Relaxed structures from a DFT study of interstitial H near the interface of HfO2 on Ge(001)

They can include metastable forms and reference structures, such as a clean host or a free molecule. Learned potentials proposed many of the starting structures, and made any amorphous part.

A periodic cell (Ge88H5Hf37O86, net moment 1 μB), relaxed in r2SCAN:
216
Lattice="11.3521 0 0 0 11.3521 0 -0.0988 -0.4446 27.7928" pbc="T T T"
Ge 0.353 2.412 0.486
Ge 8.171 5.487 0.532
Ge 5.877 7.915 0.491
Ge 11.122 8.722 0.469
Ge 2.666 0.019 0.613
Ge 5.123 3.193 0.637
Ge 3.302 4.959 0.616
Ge 8.804 11.251 0.695
Ge 9.835 6.984 1.686
Ge 7.089 9.751 1.712
Ge 4.214 1.344 1.932
Ge 1.468 4.061 1.933
Ge 4.204 6.855 1.917
Ge 6.94 4.054 2.029
Ge 1.324 9.859 1.979
Ge 10.097 1.365 2.079
Ge 11.3 5.569 3.159
Ge 8.491 8.38 3.243
Ge 5.676 11.19 3.195
Ge 2.79 8.37 3.263
Ge 2.785 2.646 3.438
Ge 8.497 2.71 3.356
Ge 5.638 5.563 3.441
Ge 0.022 11.223 3.51
Ge 7.08 1.223 4.696
Ge 9.919 4.191 4.708
Ge 1.363 6.942 4.662
Ge 4.244 9.806 4.674
Ge 4.211 4.107 4.79
Ge 7.084 7.015 4.755
Ge 9.874 9.769 4.755
Ge 1.423 1.282 4.898
Ge 5.676 2.675 6.125
Ge 2.777 5.554 6.126
Ge 5.647 8.42 6.149
Ge 11.324 8.352 6.123
Ge 11.31 2.749 6.18
Ge 8.505 5.594 6.154
Ge 2.872 11.193 6.205
Ge 8.476 11.205 6.156
Ge 7.075 4.132 7.533
Ge 4.193 6.985 7.534
Ge 4.286 1.297 7.597
Ge 9.878 1.303 7.569
Ge 1.394 4.164 7.581
Ge 9.915 6.989 7.596
Ge 1.388 9.77 7.552
Ge 7.07 9.822 7.588
Ge 5.625 5.556 8.93
Ge 5.699 -0.107 9.018
Ge 11.319 -0.143 8.953
Ge 2.847 2.748 8.97
Ge 8.487 2.75 8.988
Ge -0.033 5.555 8.994
Ge 2.781 8.365 8.989
Ge 8.508 8.434 9.011
Ge 1.408 1.294 10.305
Ge 7.056 6.967 10.333
Ge 4.244 9.792 10.342
Ge 7.112 1.333 10.431
Ge 9.93 4.14 10.418
Ge 4.251 4.173 10.431
Ge 1.361 6.951 10.431
Ge 9.947 9.825 10.477
Ge 2.832 -0.115 11.693
Ge 0.036 2.678 11.78
Ge 5.679 2.739 11.839
Ge 2.745 5.541 11.848
Ge 8.484 5.61 11.771
Ge 5.633 8.374 11.751
Ge 8.597 0.001 11.887
Ge -0.012 8.349 11.915
H 0.043 11.091 12.557
Ge 4.107 1.365 13.128
Ge 7.027 9.927 13.073
Ge 7.209 4.096 13.213
Ge 4.116 7.038 13.194
Ge 1.193 10.13 13.159
Ge 1.298 4.148 13.269
Ge 9.85 6.98 13.328
Ge 10.074 1.367 13.394
Ge 5.796 5.707 14.319
Ge 5.482 -0.119 14.411
Ge 10.804 5.11 14.527
Ge 8.166 8.377 14.541
Ge 9.131 3.29 14.614
Ge 3.08 8.877 14.61
Ge 2.668 2.647 14.653
O 6.741 7.246 14.72
Ge 0.305 0.329 15.125
O 4.341 10.081 15.226
H 6.28 0.548 15.539
O 1.589 1.54 15.689
O 3.843 3.255 15.74
H 11.267 5.381 15.947
O 5.764 5.304 16.04
O 2.576 8.548 16.228
O 2.959 5.796 16.294
O 8.032 8.809 16.268
O 8.891 2.969 16.372
O 10.792 -0.057 16.612
O 8.433 5.923 16.659
Hf 6.582 7.14 16.884
O -0.033 8.079 17.062
O 4.963 8.119 17.21
O 8.007 0.474 17.315
O 4.295 0.652 17.385
Hf 4.028 4.527 17.372
Hf 1.8 7 17.433
O 5.839 3.085 17.46
Hf 7.569 4.192 17.468
Hf 4.025 9.867 17.538
O 2.048 10.683 17.515
O 2.283 3.341 17.918
O 0.249 5.722 17.866
Hf 6.213 1.181 17.983
Hf 2.391 1.29 17.97
Hf 9.771 1.586 18.143
Hf 0.219 9.878 18.148
Hf 9.822 6.889 18.153
Hf 8.116 9.918 18.155
O 6.063 10.328 18.201
O 5.902 5.649 18.376
O 7.674 7.703 18.533
O 0.481 1.218 18.723
O 2.836 5.697 18.808
O 9.815 8.845 18.85
O 8.069 2.581 18.876
O 10.491 3.465 18.857
O 1.809 8.406 18.923
O 9.706 -0.224 18.973
O 8.396 5.167 18.996
Hf 0.953 4.278 19.149
O 3.916 9.9 19.552
O 5.744 0.995 19.887
O 2.852 1.108 19.915
O 4.246 3.737 19.896
Hf 6.859 6.427 19.96
O 10.257 6.513 20.028
O 7.689 10.19 20.15
O 0.503 10.294 20.127
Hf 9.107 3.835 20.45
O 5.995 8.163 20.522
Hf 5.69 10.255 20.566
O 1.266 2.971 20.742
O 10.128 1.693 20.825
Hf 3.409 5.435 20.784
Hf 2.39 9.108 20.77
Hf 0.858 0.964 20.893
O 1.286 5.485 20.872
Hf 4.433 2.097 20.96
Hf 9.55 10.268 20.951
O 7.902 5.341 21.311
O 3.361 7.371 21.279
O 5.389 5.769 21.441
O 10.488 4.439 21.775
Hf 10.891 6.687 21.877
O 9.451 8.499 21.895
O 4.17 9.567 22.019
O 8.08 2.979 22.079
O 0.864 8.285 22.061
O 1.961 10.843 22.057
O 5.404 0.329 22.266
O 10.827 -0.255 22.367
O 8.34 0.058 22.419
Hf 5.149 7.749 22.38
O 3.178 1.759 22.504
Hf 0.976 3.99 22.521
O 3.019 4.436 22.519
O 5.318 3.135 22.603
Hf 9.519 1.676 22.779
Hf 6.782 4.488 22.75
O 6.718 9.189 22.807
O 0.336 2.015 23.096
Hf 3.609 -0.125 23.326
O 6.744 6.681 23.347
O 9.513 6.421 23.398
Hf 0.623 9.769 23.43
O 0.729 5.817 23.48
Hf 8.358 8.166 23.686
Hf 6.748 -0.268 23.794
Hf 3.732 3.239 23.99
O 2.492 9.706 24.221
O 4.581 7.475 24.314
O 9.603 3.382 24.428
O 10.362 8.944 24.436
O 1.698 3.663 24.583
O 9.723 0.929 24.738
O 7.34 4.602 24.684
O 4.974 10.487 24.686
O 7.13 1.514 24.761
O 2.901 1.376 24.896
O 4.775 4.71 24.877
O 8.051 9.901 24.912
O 0.444 -0.317 25.139
Hf 0.907 1.68 25.06
Hf 9.301 5.366 25.072
Hf 6.039 6.268 25.27
Hf 1.401 5.701 25.41
O 8.082 7.015 25.487
Hf 3.643 8.807 25.59
Hf 9.837 10.482 25.632
Hf 8.599 2.284 25.789
O 2.183 7.466 25.794
O 10.962 5.704 26.137
O 11.025 2.326 26.649
O 5.236 7.783 26.651
O 2.52 4.79 26.858
O 8.618 0.464 27.025
H 5.51 2.343 27.028
O 8.63 4.084 26.951
H 0.367 7.929 26.957
O 3.341 9.93 27.233
O 1.485 0.807 27.637
O 6.692 6.008 27.614
O 9.914 9.653 27.628

A periodic cell (Ge88H5Hf37O86, charge -1), relaxed in r2SCAN:
216
Lattice="11.3521 0 0 0 11.3521 0 -0.0988 -0.4446 27.7928" pbc="T T T"
Ge 0.35 2.417 0.485
Ge 8.165 5.487 0.53
Ge 5.872 7.916 0.488
Ge 11.116 8.722 0.472
Ge 2.662 0.02 0.61
Ge 5.113 3.198 0.641
Ge 3.293 4.964 0.625
Ge 8.799 11.254 0.695
Ge 9.827 6.985 1.688
Ge 7.081 9.754 1.711
Ge 4.205 1.346 1.934
Ge 1.46 4.062 1.94
Ge 4.199 6.859 1.919
Ge 6.933 4.057 2.031
Ge 1.318 9.862 1.98
Ge 10.09 1.369 2.077
Ge 11.29 5.57 3.164
Ge 8.481 8.382 3.246
Ge 5.667 11.193 3.197
Ge 2.783 8.373 3.267
Ge 2.775 2.645 3.445
Ge 8.49 2.712 3.359
Ge 5.631 5.566 3.445
Ge 0.011 11.226 3.51
Ge 7.07 1.226 4.699
Ge 9.908 4.195 4.713
Ge 1.352 6.945 4.666
Ge 4.235 9.811 4.679
Ge 4.202 4.11 4.795
Ge 7.075 7.02 4.761
Ge 9.861 9.773 4.759
Ge 1.408 1.284 4.902
Ge 5.666 2.678 6.13
Ge 2.766 5.557 6.132
Ge 11.313 8.357 6.127
Ge 11.297 2.753 6.187
Ge 8.495 5.599 6.16
Ge 5.638 8.424 6.155
Ge 2.854 11.195 6.207
Ge 8.459 11.207 6.164
Ge 7.065 4.137 7.538
Ge 4.182 6.989 7.539
Ge 4.271 1.296 7.595
Ge 9.862 1.306 7.574
Ge 1.385 4.165 7.589
Ge 9.908 6.993 7.604
Ge 1.375 9.772 7.56
Ge 7.058 9.822 7.605
Ge 5.614 5.561 8.933
Ge 5.661 -0.114 9.025
Ge 11.302 -0.139 8.954
Ge 2.842 2.749 8.97
Ge 8.468 2.752 8.992
Ge 11.316 5.565 9.002
Ge 2.767 8.366 8.998
Ge 8.506 8.437 9.023
Ge 1.391 1.305 10.298
Ge 7.033 6.983 10.341
Ge 7.062 1.341 10.421
Ge 4.229 4.189 10.436
Ge 9.913 4.155 10.417
Ge 4.205 9.794 10.374
Ge 1.352 6.962 10.453
Ge 9.931 9.842 10.492
Ge 2.77 -0.11 11.713
Ge 0.026 2.697 11.754
Ge 5.657 2.755 11.837
Ge 8.465 5.615 11.765
Ge 5.598 8.359 11.771
Ge 8.552 0.025 11.857
Ge 2.751 5.561 11.865
Ge 0 8.392 11.934
H 11.276 11.115 12.709
Ge 4.091 1.363 13.123
Ge 7.016 9.923 13.056
Ge 7.231 4.07 13.22
Ge 10.181 1.235 13.321
Ge 1.301 4.145 13.26
Ge 4.112 7.028 13.269
Ge 9.856 6.977 13.31
Ge 1.237 10.098 13.263
Ge 5.822 5.678 14.3
Ge 5.47 -0.129 14.396
Ge 10.78 5.076 14.499
Ge 8.172 8.377 14.522
Ge 9.168 3.185 14.559
Ge 3.044 8.878 14.588
Ge 2.678 2.659 14.665
O 6.756 7.235 14.709
Ge 0.37 0.324 15.163
O 4.338 10.076 15.226
H 6.266 0.555 15.517
O 3.871 3.285 15.725
O 1.623 1.584 15.754
H 11.252 5.366 15.913
O 5.799 5.296 16.037
O 2.6 8.544 16.243
O 2.975 5.8 16.296
O 8.038 8.808 16.258
O 8.923 2.95 16.35
O 10.801 -0.019 16.648
O 8.46 5.928 16.653
Hf 6.599 7.135 16.864
O -0.024 8.083 17.053
O 4.992 8.12 17.216
O 8.011 0.458 17.293
O 4.309 0.653 17.382
Hf 7.603 4.182 17.432
Hf 4.055 4.538 17.362
Hf 1.813 7.005 17.428
O 5.865 3.084 17.451
Hf 4.032 9.86 17.5
O 2.054 10.685 17.514
O 2.316 3.345 17.931
O 0.261 5.724 17.87
Hf 6.231 1.183 17.972
Hf 2.411 1.293 17.963
Hf 9.797 1.575 18.098
Hf 9.836 6.893 18.135
Hf 0.226 9.882 18.149
Hf 8.122 9.916 18.146
O 6.07 10.326 18.211
O 5.907 5.649 18.37
O 7.692 7.696 18.524
O 0.504 1.218 18.74
O 10.511 3.452 18.843
O 2.853 5.704 18.81
O 9.823 8.856 18.834
O 8.092 2.564 18.853
O 1.794 8.4 18.931
O 9.698 -0.206 18.984
O 8.409 5.148 18.979
Hf 0.969 4.278 19.14
O 3.913 9.887 19.528
O 5.759 1.001 19.878
O 2.872 1.11 19.921
O 4.268 3.741 19.909
Hf 6.873 6.422 19.94
O 10.255 6.531 20.02
O 7.694 10.18 20.149
O 0.499 10.294 20.13
Hf 9.117 3.815 20.43
O 6.006 8.161 20.513
Hf 5.688 10.254 20.53
O 1.283 2.976 20.745
O 10.15 1.707 20.843
Hf 3.419 5.437 20.781
Hf 2.396 9.107 20.762
Hf 0.869 0.968 20.883
O 1.294 5.489 20.868
Hf 9.553 10.278 20.949
Hf 4.447 2.095 20.959
O 7.913 5.333 21.291
O 3.369 7.373 21.281
O 5.4 5.772 21.437
O 10.494 4.44 21.76
Hf 10.893 6.687 21.865
O 9.46 8.506 21.898
O 4.182 9.572 22.003
O 8.087 2.976 22.07
O 0.87 8.283 22.061
O 1.968 10.843 22.05
O 5.414 0.33 22.256
O 10.833 -0.25 22.372
O 8.347 0.065 22.415
Hf 5.164 7.752 22.368
O 3.192 1.76 22.509
Hf 0.982 3.994 22.519
O 3.025 4.442 22.523
O 5.327 3.143 22.61
Hf 6.796 4.492 22.735
Hf 9.531 1.683 22.782
O 6.73 9.183 22.813
O 0.345 2.024 23.112
Hf 3.619 -0.125 23.313
O 6.752 6.678 23.342
O 9.514 6.417 23.392
Hf 0.627 9.77 23.423
O 0.729 5.817 23.478
Hf 8.367 8.167 23.684
Hf 6.755 -0.268 23.781
Hf 3.74 3.244 23.991
O 2.497 9.712 24.214
O 4.589 7.48 24.306
O 9.594 3.382 24.424
O 10.37 8.944 24.44
O 1.707 3.669 24.588
O 9.717 0.929 24.74
O 7.335 4.603 24.677
O 4.979 10.485 24.677
O 7.122 1.511 24.763
O 2.913 1.382 24.901
O 4.764 4.715 24.901
O 8.058 9.903 24.91
O 0.448 -0.312 25.137
Hf 0.923 1.682 25.067
Hf 9.298 5.366 25.067
Hf 6.038 6.269 25.264
Hf 1.401 5.703 25.407
O 8.085 7.014 25.485
Hf 3.648 8.81 25.581
Hf 9.842 10.484 25.631
Hf 8.591 2.282 25.787
O 2.188 7.468 25.782
O 10.959 5.705 26.13
O 11.029 2.332 26.647
O 5.236 7.786 26.647
O 8.623 4.084 26.949
O 2.499 4.802 26.873
O 8.616 0.467 27.025
H 5.498 2.348 27.03
H 0.359 7.929 26.959
O 3.336 9.933 27.225
O 1.484 0.812 27.633
O 6.687 6.009 27.611
O 9.911 9.656 27.628

A periodic cell (Ge88H5Hf37O86, charge -1), relaxed in r2SCAN:
216
Lattice="11.3521 0 0 0 11.3521 0 -0.0988 -0.4446 27.7928" pbc="T T T"
Ge 11.071 8.848 0.39
Ge 0.412 2.488 0.483
Ge 8.193 5.541 0.518
Ge 5.885 7.97 0.49
Ge 8.74 0.039 0.649
Ge 2.709 0.065 0.594
Ge 5.151 3.254 0.658
Ge 3.345 5.03 0.668
Ge 9.853 7.064 1.645
Ge 7.096 9.821 1.705
Ge 4.237 1.394 1.935
Ge 1.313 9.917 1.929
Ge 10.108 1.433 2.039
Ge 1.503 4.115 1.958
Ge 6.969 4.121 2.038
Ge 4.24 6.916 1.956
Ge 11.314 5.641 3.142
Ge 2.782 8.432 3.248
Ge 8.512 8.44 3.226
Ge 5.684 11.237 3.206
Ge 8.523 2.77 3.354
Ge 2.813 2.69 3.455
Ge 5.672 5.614 3.469
Ge 0.02 11.275 3.478
Ge 7.099 1.274 4.696
Ge 9.935 4.262 4.699
Ge 1.38 6.99 4.666
Ge 4.238 9.855 4.673
Ge 4.241 4.148 4.81
Ge 7.124 7.072 4.758
Ge 9.888 9.82 4.754
Ge 1.427 1.319 4.887
Ge 5.694 2.708 6.149
Ge 2.803 5.598 6.138
Ge -0.016 8.396 6.128
Ge 5.663 8.463 6.129
Ge 8.49 -0.094 6.162
Ge 11.326 2.811 6.155
Ge 8.523 5.641 6.172
Ge 2.864 11.228 6.213
Ge 4.24 7.026 7.535
Ge 4.29 1.318 7.612
Ge 9.902 1.374 7.554
Ge 1.417 4.189 7.582
Ge 7.095 4.166 7.556
Ge 9.942 7.022 7.618
Ge 1.396 9.795 7.576
Ge 7.071 9.86 7.581
Ge 11.313 -0.088 8.938
Ge 5.689 -0.101 9.038
Ge 2.848 2.762 8.993
Ge 8.508 2.784 9.006
Ge -0.01 5.561 9.009
Ge 5.641 5.582 8.951
Ge 2.81 8.379 8.995
Ge 8.491 8.457 9.003
Ge 1.403 1.307 10.344
Ge 7.101 1.356 10.429
Ge 1.416 6.933 10.428
Ge 7.081 6.984 10.361
Ge 4.222 9.819 10.392
Ge 9.863 9.934 10.425
Ge 4.248 4.189 10.454
Ge 9.946 4.173 10.456
H 1.253 9.675 10.556
Ge 0.34 8.798 11.591
Ge 2.848 -0.043 11.778
Ge 0.026 2.672 11.819
Ge 5.717 2.782 11.841
Ge 8.604 5.731 11.813
Ge 5.633 8.373 11.764
Ge 8.531 0.016 11.899
Ge 2.738 5.515 11.897
Ge 7.324 4.114 13.135
Ge 7.061 9.862 13.111
Ge 4.202 1.39 13.19
Ge 4.186 6.958 13.229
Ge 1.287 4.129 13.336
Ge 10.096 7.146 13.289
Ge 10.032 1.331 13.416
Ge 1.538 9.99 13.383
Ge 5.899 5.628 14.303
Ge 5.524 -0.193 14.448
Ge 10.768 5.136 14.532
Ge 9.135 3.281 14.626
Ge 8.238 8.291 14.558
Ge 3.194 8.728 14.636
Ge 2.623 2.548 14.684
O 6.739 7.217 14.718
Ge 0.258 0.091 14.916
O 4.405 9.98 15.261
O 1.474 1.351 15.544
H 6.326 0.464 15.59
O 5.832 5.181 16.025
H 11.27 5.292 15.957
O 3.522 2.842 16.142
O 2.582 8.45 16.239
O 8.723 2.988 16.344
O 7.966 8.794 16.266
O 2.98 5.628 16.366
O 10.865 10.812 16.352
O 8.437 5.919 16.682
Hf 6.552 7.105 16.857
O -0.015 7.915 17.026
O 4.926 8.035 17.238
O 4.297 0.525 17.336
Hf 1.806 6.899 17.432
O 8.051 0.482 17.479
O 5.763 3.01 17.506
Hf 7.475 4.165 17.463
Hf 3.964 4.399 17.55
O 2.053 10.643 17.54
Hf 3.987 9.789 17.561
Hf 2.401 1.312 17.698
Hf 6.178 1.085 17.949
O 0.231 5.651 17.942
Hf 0.22 9.713 18.039
O 2.175 3.329 18.118
Hf 8.143 9.806 18.144
Hf 9.797 6.716 18.198
O 6.079 10.259 18.205
O 5.806 5.6 18.374
Hf 9.703 1.548 18.477
O 7.585 7.688 18.534
O 0.475 1.204 18.572
O 9.829 10.897 18.833
O 2.78 5.675 18.899
O 1.847 8.327 18.9
O 9.832 8.618 18.851
O 8.013 2.689 18.984
O 10.434 3.467 18.969
O 8.296 5.231 18.972
Hf 0.875 4.267 19.294
O 3.927 9.886 19.581
O 2.861 1.122 19.747
O 5.732 0.961 19.853
O 4.227 3.755 19.866
Hf 6.755 6.42 19.932
O 0.55 10.211 20.067
O 7.733 10.171 20.13
O 10.2 6.139 20.183
Hf 9.035 3.998 20.466
O 5.94 8.15 20.51
Hf 0.975 0.86 20.645
O 10.058 1.366 20.597
Hf 5.728 10.229 20.567
O 1.238 2.876 20.832
Hf 2.399 9.097 20.753
Hf 4.407 2.076 20.882
Hf 3.383 5.429 20.851
Hf 9.571 10.391 20.94
O 1.223 5.447 21.017
O 7.822 5.413 21.338
O 3.328 7.354 21.334
O 5.344 5.774 21.483
O 10.436 3.909 21.911
Hf 10.964 6.75 21.931
O 9.534 8.576 21.901
O 4.164 9.544 22.042
O 2.006 10.843 21.983
O 8.044 2.998 22.064
O 0.888 8.321 22.139
O 5.424 0.317 22.214
O 10.89 -0.132 22.364
O 8.36 0.134 22.351
Hf 5.153 7.756 22.402
O 3.208 1.746 22.476
O 5.328 3.137 22.487
O 3.025 4.393 22.539
Hf 0.997 3.892 22.63
Hf 9.666 1.829 22.729
O 6.742 9.214 22.72
Hf 6.756 4.485 22.774
Hf 3.644 -0.125 23.289
O 0.349 2.049 23.394
O 9.525 6.439 23.35
O 6.766 6.696 23.376
Hf 0.593 9.882 23.448
O 0.623 5.723 23.53
Hf 8.376 8.207 23.637
Hf 6.807 -0.182 23.723
Hf 3.853 3.201 23.967
O 4.596 7.485 24.33
O 2.43 9.876 24.303
O 9.561 3.409 24.425
O 10.324 9.062 24.434
O 9.273 0.981 24.606
O 5 10.427 24.616
O 6.708 1.632 24.73
O 1.866 3.693 24.669
O 7.391 4.535 24.733
O 4.898 4.724 24.759
O 3.11 1.397 24.919
O 7.965 9.887 24.887
O 0.284 -0.139 25.134
Hf 9.381 5.385 25.061
Hf 1.135 1.722 25.238
Hf 6.084 6.307 25.291
Hf 1.451 5.734 25.441
O 8.128 7.001 25.465
Hf 8.247 2.456 25.618
Hf 3.681 8.881 25.552
Hf 9.706 10.637 25.582
O 2.181 7.532 25.68
O 11.004 5.744 26.17
O 11.191 2.477 26.649
O 5.237 7.817 26.646
O 8.637 4.12 26.948
O 2.611 4.962 26.908
H 0.28 8.066 26.856
O 8.494 0.604 26.978
H 5.525 2.422 27.035
O 3.39 9.954 27.233
O 1.572 0.888 27.578
O 6.699 6.058 27.603
O 9.849 9.79 27.574

A periodic cell (Ge88H5Hf37O86, charge +1), relaxed in r2SCAN:
216
Lattice="11.3521 0 0 0 11.3521 0 -0.0988 -0.4446 27.7928" pbc="T T T"
Ge 11.061 8.76 0.44
Ge 0.321 2.435 0.469
Ge 8.114 5.508 0.546
Ge 5.825 7.94 0.513
Ge 2.632 0.049 0.608
Ge 5.089 3.215 0.642
Ge 3.269 4.978 0.625
Ge 8.749 11.289 0.699
Ge 9.794 7.01 1.671
Ge 7.051 9.773 1.714
Ge 4.18 1.367 1.931
Ge 1.434 4.074 1.931
Ge 4.161 6.87 1.93
Ge 6.898 4.07 2.042
Ge 1.279 9.881 1.955
Ge 10.067 1.388 2.07
Ge 11.263 5.589 3.142
Ge 2.745 8.394 3.249
Ge 8.456 8.398 3.236
Ge 5.64 11.21 3.19
Ge 2.752 2.663 3.436
Ge 8.468 2.73 3.351
Ge 5.602 5.58 3.45
Ge -0.012 11.239 3.499
Ge 1.331 6.955 4.645
Ge 7.049 1.241 4.686
Ge 9.889 4.212 4.697
Ge 4.209 9.822 4.66
Ge 9.842 9.782 4.744
Ge 4.181 4.116 4.791
Ge 7.057 7.031 4.751
Ge 1.395 1.295 4.889
Ge 5.651 2.687 6.123
Ge 2.746 5.567 6.111
Ge 8.477 5.608 6.146
Ge 5.612 8.433 6.131
Ge 11.295 8.361 6.104
Ge 8.446 11.22 6.138
Ge 11.284 2.768 6.161
Ge 2.855 11.214 6.192
Ge 9.855 1.317 7.543
Ge 7.055 4.141 7.526
Ge 4.174 6.983 7.518
Ge 1.373 9.778 7.517
Ge 4.271 1.304 7.601
Ge 1.375 4.171 7.567
Ge 9.903 6.991 7.585
Ge 7.037 9.837 7.563
Ge 11.318 -0.123 8.903
Ge 5.603 5.56 8.92
Ge 5.684 -0.106 9.02
Ge 2.826 2.76 8.961
Ge 8.477 2.76 8.968
Ge 11.302 5.55 8.988
Ge 2.767 8.383 8.954
Ge 8.474 8.436 8.965
Ge 1.363 1.319 10.291
Ge 7.037 6.987 10.306
Ge 4.22 9.78 10.33
Ge 7.109 1.346 10.417
Ge 9.923 4.128 10.417
Ge 4.218 4.187 10.427
Ge 1.374 6.961 10.405
Ge 9.889 9.89 10.401
Ge 2.831 -0.065 11.635
Ge 8.461 5.608 11.72
Ge 11.092 8.212 11.747
Ge 5.623 8.367 11.738
Ge 0.018 2.671 11.802
Ge 5.66 2.742 11.808
Ge 8.601 0.022 11.878
Ge 2.728 5.556 11.869
H 0.626 9.154 12.884
Ge 7.044 9.924 13.024
Ge 4.135 1.34 13.129
Ge 7.218 4.073 13.151
Ge 4.192 6.966 13.212
Ge 1.31 4.132 13.278
Ge 10.064 1.35 13.44
Ge 9.792 6.915 13.373
Ge 1.746 10.226 13.516
Ge 5.865 5.647 14.34
Ge 5.562 -0.123 14.415
Ge 10.804 5.053 14.538
Ge 8.15 8.385 14.513
Ge 2.691 2.618 14.635
Ge 9.079 3.287 14.585
Ge 3.315 8.751 14.641
O 6.741 7.238 14.71
Ge 0.351 0.265 15.034
O 4.54 9.991 15.259
H 6.367 0.614 15.493
O 1.574 1.508 15.634
O 3.938 3.152 15.678
H 11.252 5.324 15.963
O 5.884 5.265 16.064
O 3.099 5.658 16.187
O 2.706 8.451 16.216
O 8.015 8.837 16.215
O 8.676 3.046 16.277
O 11.005 10.842 16.417
O 8.515 5.966 16.674
Hf 6.668 7.158 16.89
O 0.2 7.818 16.903
Hf 4.141 4.404 17.341
O 4.997 8.008 17.313
O 4.37 0.698 17.422
Hf 1.985 6.822 17.365
O 2.223 10.645 17.39
O 8.242 0.549 17.543
O 5.871 3.051 17.475
Hf 7.575 4.225 17.525
Hf 4.189 9.824 17.532
O 6.192 10.379 17.806
Hf 2.471 1.215 17.938
O 2.393 3.252 17.858
O 0.372 5.605 17.906
Hf 0.511 9.592 17.934
Hf 6.292 1.153 18.03
Hf 9.958 6.802 18.095
Hf 8.245 9.91 18.133
O 6.006 5.617 18.401
O 9.956 8.836 18.398
O 7.705 7.769 18.55
O 0.485 1.266 18.659
Hf 9.749 1.56 18.657
O 2.988 5.583 18.747
O 2.02 8.275 18.822
O 10.489 3.534 18.92
O 8.016 2.72 19.003
O 8.496 5.28 19.01
Hf 1.036 4.118 19.124
O 9.748 -0.307 19.394
O 4.06 9.891 19.57
O 5.766 0.893 19.921
O 2.872 1.068 19.905
O 4.3 3.66 19.913
O 0.911 10.264 19.853
Hf 6.913 6.498 19.961
O 10.348 6.665 20.039
O 7.554 10.111 20.053
Hf 9.13 3.99 20.491
O 5.967 8.15 20.587
Hf 3.464 5.385 20.743
Hf 2.439 9.093 20.706
Hf 0.852 0.815 20.751
O 10.02 1.842 20.782
O 1.218 2.84 20.783
O 1.366 5.35 20.787
Hf 5.672 10.238 20.769
Hf 4.448 2.043 20.988
Hf 9.175 10.336 21.221
O 3.358 7.313 21.272
O 7.948 5.482 21.363
O 5.42 5.75 21.459
O 10.521 4.509 21.841
Hf 10.876 6.72 21.922
O 0.841 8.338 22.027
O 9.362 8.498 21.966
O 8.084 3.095 22.098
O 4.097 9.527 22.092
O 1.938 10.859 22.058
O 10.806 -0.195 22.201
O 5.344 0.327 22.355
Hf 5.088 7.706 22.401
O 8.187 0.227 22.451
O 3.172 1.766 22.532
Hf 1.038 3.976 22.497
O 3.073 4.414 22.501
O 5.354 3.133 22.611
Hf 6.768 4.548 22.744
Hf 9.533 1.837 22.817
O 6.698 9.276 22.768
O 0.241 2.108 23.25
Hf 3.536 -0.107 23.378
O 0.806 5.847 23.431
O 6.708 6.729 23.403
Hf 0.572 9.83 23.377
O 9.523 6.451 23.481
Hf 8.296 8.149 23.757
Hf 6.663 -0.235 23.935
Hf 3.789 3.238 23.998
O 4.526 7.477 24.341
O 2.374 9.769 24.296
O 9.452 3.36 24.445
O 10.304 9.037 24.416
O 1.764 3.688 24.574
O 9.344 0.904 24.667
O 7.268 4.614 24.704
O 4.908 10.445 24.721
O 2.967 1.386 24.941
O 6.773 1.566 24.923
O 4.727 4.741 24.926
O 0.289 -0.156 25.038
O 7.952 9.87 24.971
Hf 0.992 1.758 25.135
Hf 9.254 5.352 25.121
Hf 5.982 6.277 25.322
Hf 1.407 5.71 25.388
O 8.053 6.999 25.546
Hf 3.585 8.817 25.609
Hf 9.76 10.554 25.62
Hf 8.351 2.306 25.784
O 2.135 7.479 25.825
O 10.959 5.668 26.099
O 11.025 2.363 26.628
O 5.182 7.806 26.673
O 2.479 4.803 26.871
H 0.279 7.957 26.916
O 8.535 0.524 27.041
H 5.481 2.365 27.035
O 8.561 4.091 26.966
O 3.316 9.942 27.251
O 1.464 0.835 27.594
O 6.624 6.021 27.632
O 9.863 9.711 27.611
